Simulation summary

Task: estimate the LAK on r2SCAN geometries result for a Ga atom (bonded to 4 O; 3.96 Å from the defect) at interstitial H (charge -1; as a hydroxyl; nearest metals Zn at 2.4 Å, Zn at 2.4 Å, Ga at 2.6 Å, In at 2.9 Å and In at 3.5 Å) in reduced-density amorphous InGaZnO4 (ρ = 5.24 g cm⁻³) (remark: such values missed their lab check; a learned potential made the glass; it may ionize in a larger cell; metals trap two of the electrons, and in HSE06 such forms are almost never as stable as charge +1).
Answer: C_Q(⁷¹Ga) -13.2 MHz